Computed values

At the RPBE on rescaled r2SCAN geometries level, the bound S–vacancy pair, with the vacancy on the Si site, in Ni₂Si [Pnma, No. 62] (S neighboring 9 Ni, incl. Si vacancy formation, μ_S from S₂(g), μ_Si from pure Si) (remark: not checked against measurements) shows a heat of solution without zero-point correction of 1.51 eV and a ZPE-corrected solution energy (ZPE from r2SCAN) of 1.54 eV.
At the RPBE on rescaled r2SCAN geometries level, C in an interstitial position (Cᵢ) in O₂Ru [P4₂/mnm, No. 136] (preferred site, C from CH₄ with H₂ evolution) (remark: not checked against measurements; run without spin, though r2SCAN would give the crystal moments) shows a heat of solution without zero-point correction of 4.13 eV and a ZPE-corrected solution energy (ZPE from r2SCAN) of 3.65 eV.
At the RPBE on rescaled r2SCAN geometries level, the bound C–vacancy pair, with the vacancy on the Al site, in Al₃Ru₂ [I4/mmm, No. 139] (most favorable of the nonequivalent Al sites, C surrounded by 4 Ru and 1 Al, counting the cost of creating the vacancy, C supplied by CH₄ with H₂ evolution, Al chemical potential from its elemental phase) (remark: not checked against measurements) shows a heat of solution without zero-point correction of 3.91 eV and a ZPE-corrected solution energy (ZPE from r2SCAN) of 3.36 eV.
According to r2SCAN meta-GGA, Na on Nb's site in NbSi2 [P6222] (rich limits set by the pure elements or spontaneous vacancies, ignoring other compounds) (remark: not checked against measurements) has a dissolution energy of Na from bulk Na (Nb-rich) of 4.26 eV and a dissolution energy of Na from bulk Na (Si-rich) of 2.65 eV.